According to transition-state theory on rev-vdW-DF2//r2SCAN+rVV10, the etch step (*N)3Si(OH) + H2O(g) → (*N)2Si(OH)2 + *NH (H2O breaking the Si-N back bond, with a neighbouring group of the surface as the proton's relay) on β-Si3N4(10-10) (NH2: 4.5 nm⁻², NH: 4.5 nm⁻²) (1.32 nm² slab model) (remark: r2SCAN+rVV10 missed its lab check on barriers) has a log10 of the rate of crossing the barrier in s⁻¹ (from the gas at 1 Torr, per free site, 25 °C) of -31.9, a log10 of the rate of crossing the barrier in s⁻¹ (from the gas at 1 Torr, per free site, 250 °C) of -17.6, a log10 of the rate of crossing the barrier in s⁻¹ (from the gas at 1 Torr, per free site, 600 °C) of -9.8, a log10 of the rate constant of crossing the barrier in s⁻¹ (from the adsorbed state, 25 °C) of -30.7, a log10 of the rate constant of crossing the barrier in s⁻¹ (from the adsorbed state, 250 °C) of -12.5 and a log10 of the rate constant of crossing the barrier in s⁻¹ (from the adsorbed state, 600 °C) of -2.9.
According to r2SCAN ΔSCF on HSE06 geometries, a Si atom (bonded to 1 H at 1.69 Å and 4 Si at 2.34 to 2.54 Å; bonded to the added H; 8.0 Å into the Si from the other interface) at interstitial H (charge -1; 8.9 Å into the Si from the interface) in a stack of SiO2/Si(001) interface (remark: atoms' shifts narrowly missed their lab check; one small model of the interface; the frozen core made Si's shifts 12% too large in test molecules) has a core-level Si 2p binding-energy shift (relative to the mean line inside the Si without the defect) of -0.45 eV.
At the RPBE//rev-vdW-DF2 level, H* on Al/Sc-terminated Al3Sc(111) with 8.6 CH3* per nm² (lateral cell area: 1.16 nm²) (remark: the same calculation in rev-vdW-DF2 missed its lab check on clean surfaces) shows a formation energy (against H2(g)) of -0.28 eV and a change in adsorption energy from the clean surface (positive if weaker) of 0.02 eV.
At the PW6B95-D3(BJ)//ωB97X-D3(BJ) level, gaseous RuO(CH2CHCHCH2)(CO)2 shows an energy of the triplet relative to the singlet of 18.0 kJ/mol.
According to r2SCAN+rVV10, a W atom occupying a Pb lattice site in B1 PbS has a distance from the W atom to its nearest neighbour, S (charge +4) of 2.40 Å, a displacement of the W atom from the lattice site (charge +4) of 0.01 Å, a distance from the W atom to its nearest neighbour, S (charge +3) of 2.47 Å, a displacement of the W atom from the lattice site (charge +3) of 0.00 Å, a distance from the W atom to its nearest neighbour, S (charge +2) of 2.49 Å and a displacement of the W atom from the lattice site (charge +2) of 0.04 Å.
According to RPBE, an adsorbed Ta monomer at a type-B step (triangular microfacet) on Re(0001) has an energy at the step's foot relative to the terrace of -0.882 eV.
According to r2SCAN+rVV10, S-substituted amorphous Al2O3 (9.9 O/nm² replaced, initially bare surface) (A = 1.11 nm² per surface cell) (remark: a rebuilt layer, which a real surface needn't reach; one patch of a glass that a learned potential made; the slab may be too thin) has a highest occupied level of the slab's upper half (relative to vacuum) of -6.97 eV and a lowest unoccupied level of the slab's upper half (relative to vacuum) of -4.67 eV.
At the r2SCAN meta-GGA level, a complex of a Ga vacancy and the H interstitial in beta-Ga2O3 (at the Ga site with 4 O neighbors (average distance 1.84 Å), spin moment 1 μB in the -1 charge state and 0 μB in the -2 charge state, with the -1 charge state in a metastable structure) (remark: the host also self-traps holes; such energies were too low in their lab check) shows a vertical photoionization energy (hole release from charge -1) of 1.82 eV.
According to LAK on r2SCAN geometries, an O atom (bonded to 1 In and 2 Ga; 3.96 Å from the defect) at an O vacancy holding two H (charge +2; as one H on metal and a hydroxyl; the missing O was bonded to 1 In and 2 Ga; nearest metals Ga at 1.8 Å, Ga at 1.9 Å, In at 2.3 Å, Ga at 3.1 Å and Ga at 3.3 Å) in amorphous indium gallium oxide with an atomic In:Ga ratio of 1:5 (remark: such values missed their lab check; a learned potential made the glass) has a quadrupole coupling C_Q of ¹⁷O of 4.21 MHz.
According to HSE06-D3(BJ)//r2SCAN+rVV10, the etch step (*CH2)(*O)2SiF + HF(g) + NH3(g) → (*O)2SiF2 + *CH3 + NH3(g) (HF breaking the Si-C back bond, with NH3 as the proton's relay; CH2 in place of one of the site's O neighbours) on α-cristobalite SiO2(101) with 4.9 single silanols per nm² (1.63 nm² cell) (remark: not checked against measurements) has a co-adsorption energy of both molecules before reaction (negative if bound) of -1.49 eV, a reaction energy (from the separated reactants to the separated products) of -0.41 eV, a reaction energy (from the separated reactants to the adsorbed products, before desorption) of -0.99 eV and a desorption energy of the gaseous product of 0.58 eV.
At the r2SCAN on HSE06 geometries level, an Os atom occupying a Ga lattice site in GaN (charge 0, spin 1/2, about Cs symmetry, nucleus: Ga with 4 N at 1.95 to 1.96 Å, 3.21 Å from the atom with the most spin) shows a quadrupole coupling eQVzz/h of ⁶⁹Ga of 4.12 MHz and a net spin on the atom (in its Voronoi cell) of 0.007 electrons.
At the r2SCAN-D4//ωB97X-D3(BJ) level, the gas-phase formation of BClI2 and HCl from BCl2I and HI by protonolysis shows a reaction enthalpy at 298 K of 27.0 kJ/mol.
At the LAK on r2SCAN geometries level, an O atom (bonded to 1 In and 3 Ga; 3.64 Å from the defect) at an O vacancy (charge +2; the missing O was bonded to 2 Ga; nearest metals Ga at 2.2 Å, Ga at 2.7 Å, Ga at 2.9 Å, In at 3.4 Å and In at 3.5 Å) in amorphous indium gallium oxide with an atomic In:Ga ratio of 1:2 (remark: such values missed their lab check; a learned potential made the glass) shows a quadrupole coupling C_Q of ¹⁷O of -4.14 MHz.
According to optB86b-vdW, Ga2SSe (GaSe structure) bilayer, layers ordered S-Ga-Ga-Se then Se-Ga-Ga-S going up, under AbbA BccB → AbbA CaaC sliding (bottom-up stacking notation, uppercase anions) (remark: the same calculation in r2SCAN+rVV10 missed its lab check; sensitive to the choice of valence shells) has a width of a shear domain wall (Frenkel-Kontorova model) of 4.41 nm.
According to GGA-PBEsol, the band of the C-O stretch of CO bonded to Ru (mixed with the C-O stretch of CO bonded to W; 2 modes per cell) at the reacting site after the step W(CO)5* → W(CO)4* + CO* (earlier: W(CO)6 dissociates at its bond to CO) on adsorbate-free Ru(0001) (A_cell = 1.0 nm²) (remark: the product may have lower forms) has a mean length of the stretching bonds of 1.159 Å.
According to HSE06 hybrid DFT, a complex of a La atom occupying a Zr lattice site and a W atom occupying a Hf lattice site in ordered Hf0.5Zr0.5O2 (space group Pc) (polar orthorhombic phase, Hf and Zr in alternate (001) planes, charge 0, spin 1/2, about C1 symmetry, nucleus: O with 1 W at 1.98 Å, 2 Zr at 2.15 to 2.27 Å and 1 Hf at 2.38 Å, 1.98 Å from the atom with the most spin) has an isotropic ¹⁷O hyperfine coupling a of 1.46 MHz, an axial ¹⁷O hyperfine coupling b (A∥ = a + 2b) of -4.63 MHz, a quadrupole coupling eQVzz/h of ¹⁷O of -2.56 MHz, a field-gradient asymmetry η of 0.70, a net spin on the atom (in its Voronoi cell) of 0.028 electrons and a net p spin on the atom (in its PAW sphere) of 0.004 electrons.
According to GGA-PBEsol, polar Pca2₁ ZrO2 with cation-site fractions of 6.25% La and 3.12% Mo (unstressed, one Zr29La2MoO64 SQS, uniform polarization inversion, SA-type oxygen displacement across the cation planes, Pbcm structure on the path) (remark: the same calculation in r2SCAN+rVV10 missed its lab check; real films switch at far lower fields) has an intrinsic coercive field from the path's steepest slope (forward) of 14.3 MV/cm and an intrinsic coercive field from the path's steepest slope (backward) of 14.4 MV/cm.
At the harmonic transition-state theory on optB88-vdW//rev-vdW-DF2 level, the surface dissociation step SiHSiH(ad) → 2 SiH(ad) on rhodium(100) (remark: the same calculation in rev-vdW-DF2 missed its lab check on barriers; an adsorbate has partly split) shows a log10 of the forward rate constant in s⁻¹ (200 °C) of 1.9, a log10 of the forward rate constant in s⁻¹ (300 °C) of 3.8 and a log10 of the forward rate constant in s⁻¹ (400 °C) of 5.2.
At the LAK ΔSCF on r2SCAN geometries level, a Ga atom (with a share of the trapped electrons; neighbours O at 1.85, 1.89 and 1.94 Å; nearest metal Ga at 2.42 Å; 1.59 Å from the defect) at an O vacancy holding one H (charge -1; as H on metal; the missing O was bonded to 2 Ga and 1 Zn; nearest metals Ga at 1.6 Å, Ga at 1.6 Å, Zn at 2.3 Å, Ga at 2.9 Å and Ga at 3.1 Å) in amorphous Ga-Zn oxide (Ga:Zn = 5:1) (remark: not checked against measurements; a learned potential made the glass; metals trap two of the electrons; without the cell's charged background, about 0.2 eV higher per unit of positive charge) shows a core-level Ga 2p binding-energy shift (relative to its element's mean in the defect-free film) of -0.42 eV.
At the r2SCAN meta-GGA level, Cl on O's site in amorphous InGaZnO4 (cooled at 3 K/ps) (mean over sites) (remark: a learned potential made the glass; not checked against measurements; a lower hop is often missed; one hop doesn't show how mobile it is; the sites that gave a value needn't be typical) shows a lowest single-hop barrier (charge +1, Cl moves to another place) of 2.11 eV.
According to LAK on r2SCAN geometries, an O atom (bonded to 4 In; 3.15 Å from the defect) (the lower in coupling of 2 such) at an O vacancy (charge 0; the missing O was bonded to 3 In and 1 Zn; nearest metals In at 2.1 Å, Zn at 2.1 Å, In at 2.1 Å, In at 2.4 Å and In at 3.8 Å) in amorphous indium zinc oxide with an atomic In:Zn ratio of 5:1 (remark: such values missed their lab check; a learned potential made the glass; it may ionize in a larger cell) has a quadrupole coupling C_Q of ¹⁷O of -2.32 MHz.
At the HISS level, Ru on Si's site in 3C-SiC (space group F-43m) (net spin 1 μB at charge +1 and 0 μB at charge 0) (remark: from an extrapolated curve; such barriers missed their lab check, and real ones can be far lower) shows a classical capture barrier from the configuration-coordinate curves (hole capture at charge 0) of 0.59 eV.
According to HSE06 hybrid DFT, interstitial H near the Al2O3/Si(001) interface (d = 1.0 Å into a-Al2O3 from the lower Si(001) interface (#2), bound to 1 O (q = +1) and to 1 Si (q = -1)) (remark: one site in one model; its rebonding leaves an atom further out short of a bond) has a net spin moment (charge state 0) of 1 μB, a length of the H atom's shortest bond, to Si (charge state 0) of 1.510 Å, an intrinsic atomic orbital (IAO) charge of the H atom (charge state 0) of -0.11 e and a largest Hirshfeld spin of one atom, on Si (charge state 0) of 0.46 μB.
According to PBEsol on r2SCAN geometries, indium impurity atoms dissolved in Mo3Si (space group Pm-3n) (chemical potentials bounded by the elemental phases or spontaneous vacancy formation, competing compounds not considered) (remark: not checked against measurements) has an equilibrium activation energy of diffusion as an interstitial, from its most stable site (Mo-rich) of 9.87 eV and an equilibrium activation energy of diffusion as an interstitial, from its most stable site (Si-rich) of 8.39 eV.
At the HSE06 hybrid DFT level, O interstitial (O_i) near the interface, m-HfO2(001) on a-SiO2 (5.4 Å into the amorphous SiO2 from interface 2, bonded to 2 Si at charge 0, bonded to 2 Si at charge -2, Fermi level at the VBM of monoclinic HfO2, against O2 molecules) (remark: one site in one model; the defect moves or rebonds away from this site; not checked against measurements) shows a formation energy (charge 0) of 1.95 eV and a formation energy (charge -1) of 4.59 eV.
At the HSE06 ΔSCF level, a Ga atom (bonded to 1 O at 1.82 Å and 3 As at 2.50 to 2.61 Å; bonded to the added O; 2.5 Å into the In0.5Ga0.5As from the interface) at an As dangling bond (backed by one As, one Ga and one In) with O in place of the As (charge -2; 1.6 Å into the In0.5Ga0.5As from the interface) in a stack of Al2O3-covered, arsenic-terminated In0.5Ga0.5As(001) (remark: atoms' shifts narrowly missed their lab check; one small model of the interface; the alloy is an ordered stand-in; includes a wider rearrangement of the stack) shows a core-level Ga 2p binding-energy shift (relative to the mean line inside the In0.5Ga0.5As without the defect) of -0.76 eV.
At the r2SCAN+rVV10 level, a gain peak (mostly the antisymmetric deformation of CH3 bonded to Si) in the infrared difference spectrum (after less before, reacting groups only, field normal to the surface, 20 cm-1 line width) of the step SiMe3(NMe2) → SiMe3* + NMe2* on Mo(110), with half a layer of O in threefold hollows (2×1) (1.1 nm² cell) (remark: not checked against measurements; the product may have lower forms) shows an infrared intensity gained (per cell, as that of one line of the same height) of 5.5 km/mol.
At the r2SCAN+rVV10//rev-vdW-DF2 level, the CHCHCCHCHC* fragmentation step giving CHCCHCHC* + CH* on an Pt(111) slab (remark: the same calculation in rev-vdW-DF2 missed its lab check) shows an activation barrier from the adsorbed reactant of 0.95 eV.
According to r2SCAN meta-GGA, BeSe (space group F-43m) (in shear on (111) along [-1-12], other stresses relaxed) has a stiffness of the softest long-wavelength acoustic wave (at 28% shear strain) of 6.6 GPa.
At the TASK on r2SCAN geometries level, the F-43m phase of AlAs with Cd-for-Al substitution at 6.25% of the Al positions (doping level 1.4×10²¹ cm⁻³) (neutral dopants on a regular lattice, r2SCAN cell of the dopant-free crystal, SOC off) (remark: the same calculation in HSE06 missed its lab check; the mass is rough, as the band is strongly mixed) shows an optical effective mass of the holes of 0.598 m_e and a unscreened plasma energy of 1.77 eV.
According to GGA-PBEsol, the band of the Hf-Cl stretch of Cl bonded to Hf (mixed with the motion of the slab's own bonds; the higher in wavenumber of 2 such; one mode per cell) at the reacting site after the step N-H* + HfCl4 → N-HfCl3* + HCl on (2×1)-reconstructed Si(100) surface with each dimer capped by one NH2 and one H and all NH2 on the same side of the row (A_cell = 1.2 nm²) (remark: not checked against measurements; the product may have lower forms; less sure, as it couples to atoms that were held; rough, from few k-points) has an infrared intensity (per cell, summed over both in-plane directions) of 20 km/mol.
According to r2SCAN meta-GGA, a complex of a Si atom occupying a La lattice site and an Y atom occupying a La lattice site in hexagonal La2O3 (space group P-3m1) (charge +1, atom: Si with 4 O at 1.64 to 1.68 Å, part of the defect) has a Bader charge of Si (ground state) of 3.15 e.